Formula, Symmetry, Functional, Result
Pd8BaAs4, #87, DFT-r2SCAN, first-neighbor distance r(Pd–As) 2.37 angstrom; first-neighbor distance r(Ba–As) 3.62 angstrom
Al4Cu2La, #62, DFT-r2SCAN, first-neighbor distance r(Cu–Al) 2.41 angstrom; first-neighbor distance r(La–Al) 3.21 angstrom
AlRu3Y3, #63, DFT-r2SCAN, nearest-neighbour spacing d(Ru–Ru) 2.47 angstrom; first-neighbor distance r(Ru–Al) 2.59 angstrom; first-neighbor distance r(Y–Ru) 2.93 angstrom
Sr5Mg2Sb5F, Cmcm, r²SCAN+rVV10, first-neighbor distance r(Sr–F) 2.49 angstrom; nearest-neighbour spacing d(Sb–Sb) 2.82 angstrom; first-neighbor distance r(Mg–Sb) 2.83 angstrom; first-neighbor distance r(Sr–Sb) 3.31 angstrom
PtMnGe, #187, DFT-r2SCAN, first-neighbor distance r(Pt–Ge) 2.47 angstrom; first-neighbor distance r(Mn–Pt) 2.87 angstrom
MoMgB4, #71, DFT-r2SCAN, nearest-neighbour spacing d(B–B) 1.71 angstrom; first-neighbor distance r(Mg–B) 2.39 angstrom; first-neighbor distance r(Mo–B) 2.41 angstrom
Sn4Cu2EuSr, #38, DFT-r2SCAN, first-neighbor distance r(Cu–Sn) 2.53 angstrom; first-neighbor distance r(Eu–Sn) 3.44 angstrom; first-neighbor distance r(Sr–Sn) 3.45 angstrom
In5La6Sr, #71, DFT-r2SCAN, nearest-neighbour spacing d(La–La) 3.17 angstrom; first-neighbor distance r(La–In) 3.31 angstrom; first-neighbor distance r(Sr–La) 3.64 angstrom
PuNi2O6, #58, r²SCAN+U, first-neighbor distance r(Pu–O) 1.93 angstrom; first-neighbor distance r(Ni–O) 1.97 angstrom
CaAu2Ga2, I4/mmm, DFT-r2SCAN, nearest-neighbour spacing d(Ga–Ga) 2.49 angstrom; first-neighbor distance r(Au–Ga) 2.59 angstrom; first-neighbor distance r(Ca–Au) 3.39 angstrom
Ir7La3Ge2, #166, DFT-r2SCAN, first-neighbor distance r(Ir–Ge) 2.49 angstrom; nearest-neighbour spacing d(Ir–Ir) 2.70 angstrom; first-neighbor distance r(La–Ir) 3.19 angstrom; first-neighbor distance r(La–Ge) 3.23 angstrom
RuNiCr2, #139, DFT-r2SCAN, first-neighbor distance r(Cr–Ni) 2.59 angstrom; first-neighbor distance r(Cr–Ru) 2.59 angstrom